Compound  System  Method  Remark  Result
5-layer stack of WSe2 in AbA CaC AbA BcB CaC stacking  sites lettered from the bottom, anions in capitals  rev-vdW-DF2  not checked against measurements  lattice parameter fixed to that of the isolated monolayer 3.299 Å; layer-layer binding energy per vdW interface 22.47 meV Å⁻²; dipole potential step (upper vacuum relative to lower vacuum) -106.6 mV; 2D polarization Pz (+z upward, normal to the layers) -0.944 pC/m
amorphous Si3N4 with 4.3 NH2 and 4.3 NH per nm²  reaction N-H* + Si2Cl6 → N-Si(SiCl3)Cl2* + HCl, 1.16 nm² cell, gas at 10 Pa  transition-state theory on rev-vdW-DF2//r²SCAN+rVV10  this method missed its lab check on sticking probabilities; includes a surface proton's move; its edge-sharing tetrahedra may be unusually reactive; one patch of a glass that a learned potential made; the adsorbed by-product has given its proton to another atom; the slab has a lower form  base-10 logarithm of the per-site net rate in s⁻¹ at 150 °C, assuming no competing reactions 2.7; base-10 logarithm of the per-site net rate in s⁻¹ at 250 °C, assuming no competing reactions 1.7; base-10 logarithm of the per-site net rate in s⁻¹ at 350 °C, assuming no competing reactions 1.0; base-10 logarithm of the per-site net rate in s⁻¹ at 450 °C, assuming no competing reactions 0.5